1. SrGa2S2Se2 (space group Cccm, No. 66): r²SCAN lattice parameter a 6.169 Å, lattice constant b 10.74 Å, unit-cell edge length c 10.81 Å, density ρ 4.163 g/cm³, mean nearest-neighbour distance 2.448 Å, mean bond length at the Ga site for 4-fold coordination 2.359 Å
2. LiIrSe2 (space group R-3m): GGA-PBEsol (remark: doubtful: two programs disagree under PBEsol) lowest ω_opt(Γ) (< 0 if imaginary) 102.8 cm⁻¹
3. Ca2PtO4 (space group Cmmm, No. 65): r²SCAN electron band mass 1.28 m0
4. IrRh3 (space group P-6m2): GGA-PBEsol bulk resistivity at room temperature 9 micro-ohm cm
5. Ti4AlC2Se (space group P-6m2, No. 187): GGA-PBEsol ΔHf -1.0 eV per atom
6. Cd2BeZnS3Se (space group Pm): r²SCAN density ρ 4.557 g/cm³, mean nearest-neighbour distance 2.306 Å, lattice parameter a 6.896 Å, lattice constant b 3.874 Å, unit-cell edge length c 6.943 Å, β angle of the conventional unit cell 111.3 °
7. Sc2B2O4SeS (space group Cm, No. 8): r²SCAN lowest ω_opt(Γ) (< 0 if imaginary) 92.12 cm⁻¹, direction-averaged optical dielectric constant 4.628, direction-averaged n(0) 2.151
8. BeMgGeTe4 (space group I-4, No. 82): GGA-PBEsol ΔHf -0.3 eV per atom
9. Ni2CuIn (space group Pmmm): HSE (remark: doubtful: it includes the strain energy of another functional's geometry) total-energy difference E − E_I4/mmm 66.42 meV/atom
10. ScSCl (space group Pmmn): DFT-LDA volume 22 Å3/atom
11. Zn4TaPN6 (space group Cm, No. 8): r²SCAN harmonic average of the effective mass of holes over crystal directions 1.103 m0
12. Al3AsSb2 (space group I-4m2, No. 119), +1.5% uniaxial strain parallel to [001]: PBEsol+D3(BJ) strain energy per atom 1.063 meV/atom, uniaxial stress (tension positive) 0.883 GPa
13. Ge3PbC4 (space group Pm, No. 6): optB88-vdW calculated band gap 0.0 eV
14. Ca2CoPtN (space group P4/mmm): optB88-vdW ΔHf -0.9 eV per atom
15. SnFe3Ge2 (space group P6/mmm), -1.5% uniaxial strain along [11-20], other dimensions held: BEEF-vdW total magnetic moment per atom 0.8 μB per atom
16. ordered InAs0.75P0.25 (space group Cm, No. 8): HSE volume 28 Å3/atom
17. Hf3TaCN3 (space group P4/mmm, No. 123): r2SCAN+D3(BJ)-ATM+SOC ΔHf -1.6 eV per atom
18. MoFe2GaN (space group P4/mmm, No. 123): SevenNet-l3i5 (machine-learned potential) ΔHf -0.2 eV per atom
19. ordered CaS0.5Se0.5 (space group R-3m, No. 166): GGA-PBEsol volume 24 Å3/atom
20. stannite CuZn2GaSe4 (space group I-42m): HISS+SOC volume 22 Å3/atom
21. MoTaS2Se2 (space group P-6m2, No. 187): DFT-LDA (remark: doubtful: it includes the strain energy of another functional's geometry) ΔHf -0.9 eV per atom
22. LaScAl2 (space group P4/mmm, No. 123): r²SCAN density ρ 4.241 g/cm³, mean nearest-neighbour distance 3.032 Å, lattice parameter a 3.587 Å, unit-cell edge length c 7.237 Å, average distance from the Al site to its 13 nearest neighbors 3.256 Å
23. CuInSn (space group Ima2, No. 46): GGA-PBEsol ΔHf 0.0 eV per atom
24. LiSrP (space group P6_3/mmc, No. 194): mBJ median of the energy distribution of optical transitions 4.680 eV